First-principles data

HSE06+BSE gives CH₃SiNO (Pnma) a binding energy E_bind of the lowest momentum-direct exciton of 2.952 eV, an excitation energy of the lowest-lying bright excitonic state of 6.153 eV and a refractive index n at 589 nm with electron-hole interaction of 1.672. WC gives ordered Mg₀.₂Cd₀.₈S₀.₈Te₀.₂ (I4̄m2) (remark: doubtful: it includes the strain energy of another functional's geometry) a formation energy per atom of -0.7 eV per atom. LDA predicts that ScCuSeTe (R3m) has a formation energy per atom of -0.7 eV per atom. r2SCAN gives In₂MgSiN₄ (I4̄2m) an elastic constant C13 of 135.4 GPa, an elastic constant C33 of 200.4 GPa, an elastic constant C44 of 116.9 GPa, a Poisson's ratio (Voigt–Reuss–Hill average) of 0.291, a longitudinal sound velocity v_l (polycrystalline) of 6.989 km/s and an aggregate shear-wave velocity V_S of 3.797 km/s. r2SCAN predicts that C₄Si (R3m) (+2.4% axial strain in the [0001] direction) has a direction-averaged hole mass m_h (harmonic mean) of 0.519 m0, an energy difference ΔE with respect to the unstrained lattice of 10.97 meV per atom and a uniaxial tensile stress (negative in compression) of 19.11 GPa. HSE06 gives ordered Zr₀.₅Ti₀.₅Se₁.₅Te₀.₅ (Cm) (under 1.5 GPa) a computed energy gap of 0.0 eV. r2SCAN gives NiCuCo₁₀ (Cm) (remark: doubtful: it includes the strain energy of another functional's geometry) a formation energy per atom of 0.0 eV per atom. CAM-B3LYP predicts that Sn2SiSSe5 (P3m1) (on the lattice of Sn2GeSSe5) has a computed energy gap of 3.6 eV. r2SCAN gives Ti4N5 (C2/m) an average distance from the Ti site to its 6 nearest neighbors of 2.081 angstrom. MACE-MPA-0 (machine-learned potential) predicts that AuRu₄Ta (F4̄3m) (remark: without LO-TO splitting) has a highest Γ-point phonon frequency of 234 cm^-1. PBEsol predicts that CoRu₃Hf₄ (Pmmm) ((001) plane strained biaxially by +0.5%) has a net magnetic moment μ of 0.1 Bohr magnetons per atom. rVV10 gives C6H18N8O6Te2 (P-1) a G_H of 9.01 GPa, a polycrystalline Young's modulus (Hill) of 22.50 GPa and a Poisson's ratio (Voigt–Reuss–Hill average) of 0.248. optPBE-vdW predicts that Pt₂PdCo₂ (C2/m) has a net magnetic moment μ of 0.9 Bohr magnetons per atom. r2SCAN predicts that MoNbHfS₆ (R3) (remark: not the ground state) has a density of states N(E) averaged over approximately E_F ± 0.2 eV of 0.244 states/eV per atom, a near-E_F spin polarization of 23.00 % and a highest spin magnetic moment among all atomic sites of 1.970 μ_B. MACE-MPA-0 (machine-learned potential) gives Sb₃S₃O (P6₃/m) an average volume per atom of 25 Å^3/atom. PBEsol gives LaSc2Si4 (Immm) (-0.5% biaxial strain in the (001) plane) a density of states N(E) averaged over approximately E_F ± 0.2 eV of 0.431 states/eV per atom, an energy difference ΔE with respect to the unstrained lattice of 0.723 meV per atom and an average of the two in-plane principal stresses (tension taken as positive) of -1.170 GPa.